Computed values

Ga2CuAgSe4 in I-4, No. 82, CB electrons by r2SCAN + spin-orbit coupling (remark: The undoped crystal's own electrons and holes change the coefficient by 10 μV/K or more up to 10¹⁸ per cm³ at 900 K, and the second set's often at heavier doping and lower temperature too. Those values hang on the gap, and on giving electrons and holes the same relaxation time. r2SCAN usually makes a gap too narrow. HSE06 gives these bands a gap of 1.28 eV) → Seebeck coefficient at 300 K (doping 1e+18 per cm³) -188 μV/K, Seebeck coefficient at 300 K (doping 1e+19 per cm³) -62 μV/K
NaB(OH)4 (sodium tetrahydroxoborate) in P2_1/c, No. 14 by r2SCAN+rVV10 → highest phonon frequency 3784 cm-1, highest longitudinal phonon frequency at gamma 3784 cm-1, mean phonon frequency 988 cm-1, Debye temperature of the mean phonon frequency 1895 K, widest phonon gap 1919 cm-1, zero point energy 183.7 meV/atom